DFT results

| crystal | system | functional | remark | result |
|---|---|---|---|---|
| F at the bcc Mo Σ5 (310)[001] symmetric tilt GB | one solute atom per 0.78 nm² | GGA-PBEsol | only its sign in r2SCAN was checked against measurements | Rice-Wang change in the work of separation per solute atom (negative if embrittling) (solute left where the cleavage finds it) -3.36 eV |
| B substituting for Si at the coincidence interface of tetragonal MoSi2(110) with Si-terminated 3C-SiC(111) | one solute atom per 0.71 nm², matched at 4:9 surface cells, rotated by 0.1°, SiC strained by -2% and -2.3% | RPBE | the same calculation in r2SCAN missed its lab check; an idealized interface, with no sites tried inside the SiC | Rice-Wang change in the work of separation per solute atom (negative if embrittling) (solute on the MoSi2 fracture surface) 0.01 eV |
| Al_Si at the CoSi2(111)/Ti(0001) coincidence interface (Si-terminated CoSi2) | one solute atom per 0.86 nm², matched at 7:12 surface cells, rotated by 10.9°, Ti strained by -2.2% and -2.2% | r²SCAN | this method missed its lab check; an idealized interface, with no sites tried inside the Ti; the partner has distorted; the fracture surfaces are metastable; the host has moments that may be an artifact; the interface was relaxed in a higher electronic state; the conductor would break within itself first | Rice-Wang change in the work of separation per solute atom (negative if embrittling) (solute on the CoSi2 fracture surface) 0.31 eV; change in the work of separation per area (solute on the CoSi2 fracture surface) 0.06 J/m² |
| Sn substituting for Ru at the Σ3 (112)[1-10] symmetric tilt grain boundary in CsCl-type RuAl | one solute atom per 0.87 nm² | r²SCAN | not checked against measurements; the host has moments that may be an artifact | Rice-Wang change in the work of separation per solute atom (negative if embrittling) (solute at its most stable site on either fracture surface) -2.70 eV; change in the work of separation per area (solute at its most stable site on either fracture surface) -0.50 J/m²; free-surface segregation energy from a substitutional site in bulk RuAl (negative if bound) (solute at its most stable site on either fracture surface) -3.30 eV |
| S substituting for Sc at the Σ3 (112)[1-10] symmetric tilt grain boundary in L1_2 Al3Sc | one solute atom per 1.64 nm² | GGA-PBEsol | not checked against measurements; the cut leaves faces that lie above the crystal's plain ones | Rice-Wang change in the work of separation per solute atom (negative if embrittling) (solute at its most stable site on either fracture surface) -1.59 eV |
| S substituting for Al at the coincidence interface of Al3Sc(111) with Si-terminated 3C-SiC(111) | one solute atom per 1.16 nm², matched at 4:13 surface cells, rotated by 13.9°, SiC strained by 4.1% and 4.1% | RPBE | the same calculation in r2SCAN missed its lab check; an idealized interface, with no sites tried inside the SiC; the conductor would break within itself first | Rice-Wang change in the work of separation per solute atom (negative if embrittling) (solute on the Al3Sc fracture surface) -0.07 eV |
| As substituting for Si at the (011) twin boundary in MnP-type NiSi | one solute atom per 0.66 nm² | RPBE | not checked against measurements | Rice-Wang change in the work of separation per solute atom (negative if embrittling) (solute at its most stable site on either fracture surface) -1.26 eV |
| Ta solute atom at the [001] symmetric tilt Σ5 (310) grain boundary in face-centred cubic Cu | one solute atom per 0.81 nm² | RPBE | only its sign in r2SCAN was checked against measurements | Rice-Wang change in the work of separation per solute atom (negative if embrittling) (solute at its most stable site on either fracture surface) 0.50 eV |
| interstitial N at the coincidence interface of IrAl(110) with Ta-terminated WC-type TaN(0001) | one solute atom per 1.14 nm², matched at 9:16 surface cells, rotated by 5.9°, TaN strained by -0.4% and -4.2% | RPBE | the same calculation in r2SCAN missed its lab check; an idealized interface, with no sites tried inside the TaN; the conductor would break within itself first | Rice-Wang change in the work of separation per solute atom (negative if embrittling) (solute on the IrAl fracture surface) 0.74 eV |
| C at the (11-24)[1-100] symmetric tilt grain boundary in hcp Ru | one solute atom per 0.65 nm² | r²SCAN | only its sign was checked against measurements; the host has moments that may be an artifact | Rice-Wang change in the work of separation per solute atom (negative if embrittling) (solute at its most stable site on either fracture surface) -0.39 eV; change in the work of separation per area (solute at its most stable site on either fracture surface) -0.10 J/m² |
| Σ3 (112)[1-10] symmetric tilt CSL boundary in CsCl-type NiAl with Al substituted by Zn | one solute atom per 0.80 nm² | RPBE | not checked against measurements | Rice-Wang change in the work of separation per solute atom (negative if embrittling) (solute at its most stable site on either fracture surface) -0.26 eV |
| P substituting for Cu at the coincidence interface of Al-terminated θ-CuAl2(001) with TiN(001) | one solute atom per 0.72 nm², matched at 1:4 surface cells, rotated by 0°, TiN strained by 0.3% and 0.3% | RPBE | the same calculation in r2SCAN missed its lab check; an idealized interface, with no sites tried inside the TiN | Rice-Wang change in the work of separation per solute atom (negative if embrittling) (solute on the TiN fracture surface) 0.30 eV |
| Ta at the coincidence interface of Cu(111) with Ta-terminated WC-type TaN(0001) | one solute atom per 0.66 nm², matched at 4:3 surface cells, rotated by 30°, TaN strained by -0.6% and -0.6% | r²SCAN | this method missed its lab check; an idealized interface, with no sites tried inside the TaN; the host has moments that may be an artifact; the conductor would break within itself first | Rice-Wang change in the work of separation per solute atom (negative if embrittling) (solute on the Cu fracture surface) 0.62 eV; change in the work of separation per area (solute on the Cu fracture surface) 0.15 J/m² |
| O in an interstitial site of the (112) symmetric tilt grain boundary about [1-10] in C11b MoSi2 | one solute atom per 0.82 nm² | RPBE | not checked against measurements | Rice-Wang change in the work of separation per solute atom (negative if embrittling) (solute left where the cleavage finds it) -2.10 eV |
| interfacial Al at coincident Cu(111)/Mo(110) | one solute atom per 1.11 nm², matched at 10:8 surface cells, rotated by 5.3°, Mo strained by 0.3% and -1.7% | RPBE | the same calculation in r2SCAN missed its lab check; an idealized interface, with no sites tried inside the Mo; the conductor would break within itself first | Rice-Wang change in the work of separation per solute atom (negative if embrittling) (solute on the Cu fracture surface) 0.20 eV |
| interstitial B at the Σ5 (210)[001] STGB in CaF2-type NiSi2 | one solute atom per 1.30 nm² | GGA-PBEsol | not checked against measurements; the fracture surfaces are metastable; the cut leaves faces that lie above the crystal's plain ones | Rice-Wang change in the work of separation per solute atom (negative if embrittling) (solute at its most stable site on either fracture surface) 0.35 eV |
| Al-site Mg at the symmetric tilt grain boundary with (101) boundary plane and [010] tilt axis in θ-CuAl2 | one solute atom per 0.92 nm² | r²SCAN | not checked against measurements; a lower structure of the clean boundary exists | Rice-Wang change in the work of separation per solute atom (negative if embrittling) (solute at its most stable site on either fracture surface) -0.03 eV; change in the work of separation per area (solute at its most stable site on either fracture surface) -0.01 J/m²; free-surface segregation energy from a substitutional site in bulk CuAl2 (negative if bound) (solute at its most stable site on either fracture surface) -0.32 eV |
| Cu at the Mo/TiN coincidence phase boundary, (110) plane of Mo against the N-terminated (111) plane of TiN | one solute atom per 0.98 nm², matched at 14:13 surface cells, rotated by 0.8°, TiN strained by 0.2% and -2.7% | GGA-PBEsol | the same calculation in r2SCAN missed its lab check; an idealized interface, with no sites tried inside the TiN; the fracture surfaces are metastable | Rice-Wang change in the work of separation per solute atom (negative if embrittling) (solute on the TiN fracture surface) -1.15 eV |
| cobalt at the coincidence-lattice interface of iridium (111) with the nitrogen-terminated (111) face of TiN | one solute atom per 1.02 nm², matched at 16:13 surface cells, rotated by 13.9°, TiN strained by 0.8% and 0.8% | RPBE | the same calculation in r2SCAN missed its lab check; an idealized interface, with no sites tried inside the TiN | Rice-Wang change in the work of separation per solute atom (negative if embrittling) (solute on the Ir fracture surface) -0.98 eV |
| Si substituting for Al at the Al3Sc(111)/N-terminated WC-type TaN(0001) coincidence interface | one solute atom per 0.87 nm², matched at 1:4 surface cells, rotated by 0°, TaN strained by -1.6% and -1.6% | r²SCAN | this method missed its lab check; an idealized interface, with no sites tried inside the TaN; the conductor would break within itself first; the fracture surfaces are metastable | Rice-Wang change in the work of separation per solute atom (negative if embrittling) (solute on the Al3Sc fracture surface) -0.45 eV; change in the work of separation per area (solute on the Al3Sc fracture surface) -0.08 J/m² |
| aluminum at the coincidence-lattice interface of rhodium (111) with the nitrogen-terminated (111) face of TiN | one solute atom per 1.00 nm², matched at 16:13 surface cells, rotated by 13.9°, TiN strained by -0.4% and -0.4% | GGA-PBEsol | the same calculation in r2SCAN missed its lab check; an idealized interface, with no sites tried inside the TiN | Rice-Wang change in the work of separation per solute atom (negative if embrittling) (solute on the Rh fracture surface) -0.22 eV |
| S substituting for Ir at the Σ5 (310)[001] symmetric tilt grain boundary in CsCl-type IrAl | one solute atom per 0.85 nm² | RPBE | not checked against measurements; a lower, rearranged form isn't counted | Rice-Wang change in the work of separation per solute atom (negative if embrittling) (solute at its most stable site on either fracture surface) -2.03 eV |
| Cl substituting for Mo at the coincidence interface of tetragonal MoSi2(110) with N-terminated TiN(111) | one solute atom per 0.71 nm², matched at 4:9 surface cells, rotated by 0.1°, TiN strained by 0.9% and 0.6% | r²SCAN | this method missed its lab check; an idealized interface, with no sites tried inside the TiN; the fracture surfaces are metastable | Rice-Wang change in the work of separation per solute atom (negative if embrittling) (solute on the MoSi2 fracture surface) -5.70 eV; change in the work of separation per area (solute on the MoSi2 fracture surface) -1.29 J/m² |
| Sn at the Cu(111)/bcc Ta(110) coincidence interface | one solute atom per 0.78 nm², matched at 14:10 surface cells, rotated by 10.2°, Ta strained by 3.1% and -2.7% | GGA-PBEsol | the same calculation in r2SCAN missed its lab check; an idealized interface, with no sites tried inside the Ta; the conductor would break within itself first | Rice-Wang change in the work of separation per solute atom (negative if embrittling) (solute on the Cu fracture surface) -0.98 eV |